Calculated properties

Boltzmann equation in r2SCAN predicts that Lu4C3 in I-43d (temperature: 600) has a Tr(κL)/3 at 600 K from DFT (r2SCAN) and the Boltzmann transport equation of 2.48 W/m-K, a smallest principal value of the lattice thermal conductivity tensor at 600 K from the Boltzmann transport equation with r²SCAN of 2.48 W/m-K, a lattice thermal conductivity anisotropy ratio κ_max/κ_min at 600 K (BTE, r2SCAN) of 1.00, a mean relative phonon linewidth at 600 K (BTE, r2SCAN) of 3.7 % and an off-diagonal fraction κOD/κL at 600 K (BTE, r2SCAN) of 23 %.